Computed values

| compound | system | method | remark | result |
|---|---|---|---|---|
| tin on the indium site with added hydrogen near the interface of a-HfO₂ on a-In₂O₃ | 3.0 Å deep in a-In₂O₃, measured from interface 1 | DFT (r2SCAN) | one site in one model; not checked against measurements | binding energy (positive if bound) relative to a free H atom (Fermi level at mid-gap of amorphous In2O3) 4.30 eV; binding energy (positive if bound) relative to a free H atom (Fermi level at the CBM of amorphous In2O3) 3.74 eV |
| Sn on Zn's site with added H near the interface of amorphous Al2O3 on amorphous InGaZn4O7 | 2.3 Å into the amorphous InGaZn4O7 from interface 1 | hybrid DFT (HSE06) | one site in one model; not checked against measurements | binding energy (positive if bound) relative to a free H atom (charge +2 before and after) 1.65 eV; binding energy (positive if bound) relative to a free H atom (Fermi level at the VBM of amorphous InGaZn4O7) 4.69 eV; binding energy (positive if bound) relative to a free H atom (Fermi level at mid-gap of amorphous InGaZn4O7) 3.45 eV; binding energy (positive if bound) relative to a free H atom (Fermi level at the CBM of amorphous InGaZn4O7) 2.22 eV |
| an As dangling bond (backed by one As, one Ga and one In) with added H near the interface of Al2O3 on As-terminated In0.5Ga0.5As(001) | 0.9 Å into the In0.5Ga0.5As from interface 1, the upper As-terminated (001) face of In0.5Ga0.5As against Al2O3 | DFT (r2SCAN) | one site in one model; the carrier is trapped on other atoms nearby; a lower structure may be missing; not checked against measurements | binding energy (positive if bound) relative to a free H atom (charge 0 before and after) 2.86 eV |
| a regular Si-Si bond with added H near the interface of SiO2 on Si(001) (model 3) | 1.6 Å into the Si from interface 1 | hybrid DFT (HSE06) | one site in one model; the passivant doesn't stay bonded at the defect; the defect moves or rebonds away from this site; not checked against measurements | binding energy (positive if bound) relative to a free H atom (charge 0 before and after) 1.76 eV; binding energy (positive if bound) relative to a free H atom (Fermi level at mid-gap of Si) 1.76 eV; binding energy (positive if bound) relative to a free H atom (Fermi level at the CBM of Si) 1.86 eV |
| tungsten on the indium site with added hydrogen near the interface of a-HfO₂ on a-In₃GaZn₂O₈ | 1.3 Å deep in a-In₃GaZn₂O₈, measured from interface 1 | hybrid DFT (HSE06) | one site in one model; includes a wider rearrangement of the stack; not checked against measurements | binding energy (positive if bound) relative to a free H atom (charge +2 before and after) 2.20 eV; binding energy (positive if bound) relative to a free H atom (charge +1 before and after) 2.17 eV |
| Mg_In + H near the a-Al₂O₃/bixbyite-In₂O₃(001) interface | site in bixbyite In₂O₃, depth 3.8 Å, origin at interface 1 | HISS | one site in one model; not checked against measurements | binding energy (positive if bound) relative to a free H atom (charge 0 before and after) 5.08 eV; binding energy (positive if bound) relative to a free H atom (Fermi level at mid-gap of bixbyite In2O3) 4.53 eV; binding energy (positive if bound) relative to a free H atom (Fermi level at the CBM of bixbyite In2O3) 2.75 eV |
| an O vacancy with added H near the interface of amorphous SiO2 on amorphous InGaZnO4 (model 2) | 1.8 Å into the amorphous SiO2 from interface 2 | DFT (r2SCAN) | one site in one model; includes a wider rearrangement of the stack; not checked against measurements | binding energy (positive if bound) relative to a free H atom (charge +1 before and after) 4.06 eV; binding energy (positive if bound) relative to a free H atom (Fermi level at the CBM of amorphous InGaZnO4) 3.12 eV |
| an O vacancy with added H near the interface of amorphous HfO2 on amorphous InGa3Zn2O8 | 1.0 Å into the amorphous HfO2 from interface 1 | DFT (r2SCAN) | one site in one model; includes a wider rearrangement of the stack; a lower structure may be missing; the passivant doesn't stay bonded at the defect; not checked against measurements | binding energy (positive if bound) relative to a free H atom (Fermi level at the VBM of amorphous InGa3Zn2O8) 4.57 eV; binding energy (positive if bound) relative to a free H atom (Fermi level at mid-gap of amorphous InGa3Zn2O8) 3.72 eV; binding energy (positive if bound) relative to a free H atom (Fermi level at the CBM of amorphous InGa3Zn2O8) 2.86 eV |
| Cl on S's site with added H near the interface of amorphous HfO2 on monolayer MoS2 | d = 1.3 Å from interface 1 into ML MoS₂ | HISS | one site in one model; includes a wider rearrangement of the stack; its depth differs with its charge; not checked against measurements | binding energy (positive if bound) relative to a free H atom (Fermi level at the CBM of monolayer MoS2) 2.22 eV |
| nitrogen on the oxygen site with added hydrogen near the interface of a-Al₂O₃ on a-InGaZnO₄ | 2.5 Å deep in a-InGaZnO₄, measured from interface 1 | hybrid DFT (HSE06) | one site in one model; includes a wider rearrangement of the stack; its depth differs with its charge; the passivant doesn't stay bonded at the defect; not checked against measurements | binding energy (positive if bound) relative to a free H atom (charge +3 before and after) 3.36 eV; binding energy (positive if bound) relative to a free H atom (Fermi level at the VBM of amorphous InGaZnO4) 5.52 eV; binding energy (positive if bound) relative to a free H atom (Fermi level at mid-gap of amorphous InGaZnO4) 4.20 eV |
| O vacancy with added H near the amorphous HfO₂/amorphous InGaZn₄O₇ interface | 0.9 Å deep in a-InGaZn₄O₇, measured from interface 2 | HISS | one site in one model; a nearby site is lower; a lower state of another sort isn't counted; a lower structure may be missing; the passivant doesn't stay bonded at the defect; includes a wider rearrangement of the stack; not checked against measurements | binding energy (positive if bound) relative to a free H atom (charge +2 before and after) 5.20 eV; binding energy (positive if bound) relative to a free H atom (Fermi level at mid-gap of amorphous InGaZn4O7) 5.20 eV |
| Ge dangling bond (backed by three Ge) with added H near the interface of GeO2 on Ge(001) (model 2) | 0.0 Å deep in Ge, measured from interface 2 | hybrid DFT (HSE06) | one site in one model; a lower structure may be missing; not checked against measurements | binding energy (positive if bound) relative to a free H atom (charge 0 before and after) 3.02 eV; binding energy (positive if bound) relative to a free H atom (Fermi level at the VBM of Ge) 3.02 eV; binding energy (positive if bound) relative to a free H atom (Fermi level at mid-gap of Ge) 2.70 eV; binding energy (positive if bound) relative to a free H atom (Fermi level at the CBM of Ge) 2.37 eV |
| tin on the gallium site with added hydrogen near the interface of a-HfO₂ on a-InGaZnO₄ | 2.9 Å deep in a-InGaZnO₄, measured from interface 1 | DFT (r2SCAN) | one site in one model; not checked against measurements | binding energy (positive if bound) relative to a free H atom (Fermi level at the VBM of amorphous InGaZnO4) 4.63 eV; binding energy (positive if bound) relative to a free H atom (Fermi level at mid-gap of amorphous InGaZnO4) 3.88 eV; binding energy (positive if bound) relative to a free H atom (Fermi level at the CBM of amorphous InGaZnO4) 3.12 eV |
| Si dangling bond with three C neighbors and an added H atom near the polar 4H-SiC/SiO₂ interface in model 2 | 0.8 Å inside 4H-SiC from interface 1, SiO₂/4H-SiC on the (0001) Si face | HISS | one site in one model; a lower structure may be missing; the same calculation in HSE06 missed its lab check | binding energy (positive if bound) relative to a free H atom (charge 0 before and after) 3.83 eV; binding energy (positive if bound) relative to a free H atom (Fermi level at the VBM of 4H-SiC) 1.76 eV; binding energy (positive if bound) relative to a free H atom (Fermi level at mid-gap of 4H-SiC) 3.60 eV; binding energy (positive if bound) relative to a free H atom (Fermi level at the CBM of 4H-SiC) 3.59 eV |
| O vacancy with added H near the amorphous Al₂O₃/amorphous InGa₃Zn₂O₈ interface | 0.7 Å deep in a-Al₂O₃, measured from interface 1 | HISS | one site in one model; includes a wider rearrangement of the stack; not checked against measurements | binding energy (positive if bound) relative to a free H atom (charge +1 before and after) 4.31 eV |
| Si dangling bond (backed by two O and one Ge) with added H near the interface of SiO2 on Ge(001) | 1.1 Å deep in a-SiO₂, measured from interface 2 | HISS | one site in one model; a nearby site is lower; a lower state of another sort isn't counted; a lower structure may be missing; the same calculation in HSE06 missed its lab check | binding energy (positive if bound) relative to a free H atom (charge 0 before and after) 3.87 eV |
| Si dangling bond (backed by two Ge and one O) with added H near the interface of HfO2/SiO2 on Si0.75Ge0.25(001) strained to Si | Si₀.₇₅Ge₀.₂₅ side of interface 4, the lower (001) face of Si₀.₇₅Ge₀.₂₅ against SiO₂, 0.4 Å in | HISS | one site in one model; a lower structure may be missing; the same calculation in HSE06 missed its lab check | binding energy (positive if bound) relative to a free H atom (charge 0 before and after) 3.72 eV; binding energy (positive if bound) relative to a free H atom (Fermi level at the VBM of Si0.75Ge0.25) 3.65 eV; binding energy (positive if bound) relative to a free H atom (Fermi level at mid-gap of Si0.75Ge0.25) 3.72 eV; binding energy (positive if bound) relative to a free H atom (Fermi level at the CBM of Si0.75Ge0.25) 3.58 eV |
| O vacancy with added H near the amorphous Al₂O₃/amorphous In₃GaZn₂O₈ interface | 2.6 Å deep in a-In₃GaZn₂O₈, measured from interface 1 | DFT (r2SCAN) | one site in one model; the passivant doesn't stay bonded at the defect; not checked against measurements | binding energy (positive if bound) relative to a free H atom (charge +1 before and after) 3.27 eV |
| an N dangling bond (backed by two Si) with added H near the interface of Si3N4 on Si(001) | 1.4 Å into the amorphous Si3N4 from interface 2 | HISS | one site in one model; a lower structure may be missing; not checked against measurements | binding energy (positive if bound) relative to a free H atom (charge 0 before and after) 5.00 eV; binding energy (positive if bound) relative to a free H atom (Fermi level at the VBM of Si) 4.85 eV; binding energy (positive if bound) relative to a free H atom (Fermi level at mid-gap of Si) 4.14 eV; binding energy (positive if bound) relative to a free H atom (Fermi level at the CBM of Si) 3.44 eV |
| a Si dangling bond (backed by two Si and one O) with added H near the interface of Al2O3 on Si(001) | 0.6 Å into the Si from interface 2, the lower (001) face of Si against Al2O3 | DFT (r2SCAN) | one site in one model; a lower structure may be missing; the same calculation in HSE06 missed its lab check | binding energy (positive if bound) relative to a free H atom (charge 0 before and after) 3.52 eV; binding energy (positive if bound) relative to a free H atom (Fermi level at the VBM of Si) 3.52 eV; binding energy (positive if bound) relative to a free H atom (Fermi level at mid-gap of Si) 3.42 eV; binding energy (positive if bound) relative to a free H atom (Fermi level at the CBM of Si) 3.04 eV |
| an O vacancy with added H near the interface of HfO2 on Si(001) | 0.3 Å into the amorphous HfO2 from interface 1, the upper (001) face of Si against HfO2 | DFT (r2SCAN) | one site in one model; the defect moves or rebonds away from this site; a nearby site is lower; the passivant doesn't stay bonded at the defect; includes a wider rearrangement of the stack; not checked against measurements | binding energy (positive if bound) relative to a free H atom (Fermi level at the VBM of Si) 4.31 eV; binding energy (positive if bound) relative to a free H atom (Fermi level at mid-gap of Si) 3.17 eV |
| O DB (two Al backbonds) + H near the a-Al₂O₃/ML-MoS₂ interface | 1.7 Å deep in a-Al₂O₃, measured from interface 1 | r²SCAN+rVV10 | one site in one model; a lower structure may be missing; not checked against measurements | binding energy (positive if bound) relative to a free H atom (Fermi level at the VBM of monolayer MoS2) 5.30 eV; binding energy (positive if bound) relative to a free H atom (Fermi level at mid-gap of monolayer MoS2) 4.44 eV; binding energy (positive if bound) relative to a free H atom (Fermi level at the CBM of monolayer MoS2) 3.57 eV |
| In dangling bond (backed by two As and one O) with added H near the interface of HfO2 on In-terminated InAs(001) | 0.2 Å beneath interface 1 in InAs, upper cation-terminated (001) InAs–HfO₂ interface | DFT (r2SCAN) | one site in one model; a lower structure may be missing; not checked against measurements | binding energy (positive if bound) relative to a free H atom (charge 0 before and after) 2.64 eV; binding energy (positive if bound) relative to a free H atom (Fermi level at the VBM of InAs) 1.91 eV; binding energy (positive if bound) relative to a free H atom (Fermi level at mid-gap of InAs) 1.91 eV; binding energy (positive if bound) relative to a free H atom (Fermi level at the CBM of InAs) 1.91 eV |